DFT results

Ti<sub>4</sub>Os<sub>5</sub>Ge(010) [C2/m, #12] by DFT (r2SCAN) → work function 4.8 eV
dolomite-type SrSn(BO<sub>3</sub>)<sub>2</sub> by r2SCAN+rVV10 → shear modulus 53 GPa, Young's modulus 140 GPa